Simulation summary

Formula; Functional; Remark; Result; experiment
GeSe(001)/HfO2(010) (Pbca); r2SCAN+rVV10 with HSE06 band edges; -; "valence band offset of GeSe with respect to HfO2 3.84 eV; conduction band offset of GeSe with respect to HfO2 -0.843 eV"; -
Ba2OTe(001)/ZnO(10-10); r2SCAN+rVV10 with HSE06 band edges; -; "valence band offset of Ba2OTe with respect to ZnO 1.36 eV; conduction band offset of Ba2OTe with respect to ZnO 1.25 eV"; -
HfSe3(001)/MgF2(110); r2SCAN+rVV10 with HSE06 band edges; -; "valence band offset of HfSe3 with respect to MgF2 5.78 eV; conduction band offset of HfSe3 with respect to MgF2 -3.02 eV"; -
Si(100)/cubic CdS(100); r2SCAN+rVV10 with HSE06 band edges; -; "valence band offset of Si with respect to CdS 1.44 eV; conduction band offset of Si with respect to CdS 0.441 eV"; the interface of Si with CdS: valence band offset = 1.55 eV (Si's edge is the higher, 298 K, Si overlayer on cleaved CdS(10-10), valence edges extrapolated linearly, synchrotron photoemission), conduction band offset = 0.24 eV (in size, amorphous Si on cleaved CdS, staggered gaps, photoemission)
InVO4(010)/YOF(01-12), coincidence cell 2; r2SCAN+rVV10 with HSE06 band edges; -; "valence band offset of InVO4 with respect to YOF -0.910 eV; conduction band offset of InVO4 with respect to YOF -2.92 eV"; -
KDyS2(10-14)/BaSnO3(110), coincidence cell 2; r2SCAN+rVV10 with HSE06 band edges; 4f levels left out; "valence band offset of KDyS2 with respect to BaSnO3 2.23 eV; conduction band offset of KDyS2 with respect to BaSnO3 2.81 eV"; -
MgGeP2(001)/Ba3TiS5(001); r2SCAN+rVV10 with HSE06 band edges; -; "valence band offset of MgGeP2 with respect to Ba3TiS5 0.122 eV; conduction band offset of MgGeP2 with respect to Ba3TiS5 0.00415 eV"; -
AgAlO2(11-20)/monoclinic BiVO4(110); r2SCAN+rVV10 with HSE06 band edges; -; "valence band offset of AgAlO2 with respect to BiVO4 0.625 eV; conduction band offset of AgAlO2 with respect to BiVO4 0.363 eV"; -
RbLaO2(0001)/BAs(110); r2SCAN+rVV10 with HSE06 band edges; -; "valence band offset of RbLaO2 with respect to BAs -0.00401 eV; conduction band offset of RbLaO2 with respect to BAs 2.99 eV"; -
AlF3(10-11)/MoSe2(0001); r2SCAN+rVV10 with HSE06 band edges; -; "valence band offset of AlF3 with respect to MoSe2 -8.43 eV; conduction band offset of AlF3 with respect to MoSe2 0.910 eV"; -
Bi2Te3(0001)/monoclinic BiVO4(010); r2SCAN+rVV10 with HSE06 band edges; -; "valence band offset of Bi2Te3 with respect to BiVO4 2.18 eV; conduction band offset of Bi2Te3 with respect to BiVO4 -0.695 eV"; -
Sr3SiO5(101)/SnO2(110); r2SCAN+rVV10 with HSE06 band edges; -; "valence band offset of Sr3SiO5 with respect to SnO2 1.36 eV; conduction band offset of Sr3SiO5 with respect to SnO2 4.12 eV"; -
HfSe2(0001)/InSb(110); r2SCAN+rVV10 with HSE06 band edges; -; "valence band offset of HfSe2 with respect to InSb -0.896 eV; conduction band offset of HfSe2 with respect to InSb 0.0140 eV"; -
orthorhombic BiVO4(010)/Ca2Ta2O7(100); r2SCAN+rVV10 with HSE06 band edges; -; "valence band offset of BiVO4 with respect to Ca2Ta2O7 -0.431 eV; conduction band offset of BiVO4 with respect to Ca2Ta2O7 -0.593 eV"; -
GeS(100)/BeTe(110); r2SCAN+rVV10 with HSE06 band edges; -; "valence band offset of GeS with respect to BeTe 0.411 eV; conduction band offset of GeS with respect to BeTe -0.284 eV"; -
MgTe2(110)/NdSF(001); r2SCAN+rVV10 with HSE06 band edges; 4f levels left out; "valence band offset of MgTe2 with respect to NdSF 1.73 eV; conduction band offset of MgTe2 with respect to NdSF 1.42 eV"; -